DFT results

Mo3NbS3Se5 (Cm), bismuth at the sulfur position (Bi_S) (next to 2 Mo and 1 Nb), sublattice concentration 1/6 by rVV10 (remark: doubtful: it relaxed to a cell whose proportions differ from the given one's by over 8%) -> average DOS within approximately ±0.4 eV of the Fermi level 0.303 states/eV per atom